crystal	space group	theory	result
Y6Sn2TeSe3	C2/m	r²SCAN+rVV10	(ρλ)_max (worst transport axis) 32.5 ×10⁻¹⁶ Ω m²
TiMoAs2	P-3m1	r2SCAN meta-GGA	(ρλ)_max (worst transport axis) 22.9 ×10⁻¹⁶ Ω m²
Sr4Mg3Zn2	C2/m	r2SCAN meta-GGA	(ρλ)_max (worst transport axis) 33.4 ×10⁻¹⁶ Ω m²
Mg2Pt9Sn	P4/mmm	r2SCAN meta-GGA	(ρλ)_max (worst transport axis) 18.7 ×10⁻¹⁶ Ω m²
ZrPt9Zn2	P4/mmm	r2SCAN meta-GGA	(ρλ)_max (worst transport axis) 19.4 ×10⁻¹⁶ Ω m²
La3MgIr2	Ibam	r2SCAN meta-GGA	(ρλ)_max (worst transport axis) 38.6 ×10⁻¹⁶ Ω m²
ScZr3Fe8	R3m	r2SCAN meta-GGA	(ρλ)_max (worst transport axis) 17.4 ×10⁻¹⁶ Ω m²; current spin polarization 17 %
LaCuSbO	P4/nmm	r2SCAN meta-GGA	(ρλ)_max (worst transport axis) 89.0 ×10⁻¹⁶ Ω m²
HfCuAl	Amm2	r2SCAN meta-GGA	(ρλ)_max (worst transport axis) 19.8 ×10⁻¹⁶ Ω m²; current spin polarization -11 %
MnNi2Pd9	P4/mmm	r2SCAN meta-GGA	(ρλ)_max (worst transport axis) 10.4 ×10⁻¹⁶ Ω m²; current spin polarization 47 %
TiPd5Sb	P4/mmm	r2SCAN meta-GGA	(ρλ)_max (worst transport axis) 69.2 ×10⁻¹⁶ Ω m²
La2AlSe	Cmcm	r²SCAN+rVV10	(ρλ)_max (worst transport axis) 46.4 ×10⁻¹⁶ Ω m²